Crystal; Space group; Method; Result
Zr3Pd4P3; Pnma; r2SCAN meta-GGA; enthalpy of formation -1.11 eV per atom
Ni3Ir; Pmm2; r2SCAN meta-GGA; "resistivity × MFP, worst axis 7.87 ×10⁻¹⁶ Ω m²; degree of spin polarization of the current 37 %"
Y6AgGa2; Immm; r2SCAN meta-GGA; "CIE L* 77; a* -1; CIE 1976 b* coordinate 4; C* 4"
KAgHfSeS2; P21/m; r2SCAN meta-GGA; "K 3p electron count per atom (filled states) 6.0; band center ε_3p − E_VBM of occupied K states -14.33 eV; Ag 4d electron count per atom (filled states) 9.8; band center ε_4d − E_VBM of occupied Ag states -4.50 eV; Hf 5d electron count per atom (filled states) 2.6; Se 4p electron count per atom (filled states) 4.8"